DFT results

crystal & symmetry & theory & shear modulus (Hill average) [GPa] & Young's modulus (Hill average) [GPa] & elastic constant C11 [GPa] & elastic constant C12 [GPa] & elastic constant C13 [GPa] & elastic constant C33 [GPa] \\
\hline
LaSc2S3 & P-3m1 & PET-OMat-S (machine-learned potential) & 44.77 & 115.1 & 141.3 & 51.34 & 72.79 & 128.8 \\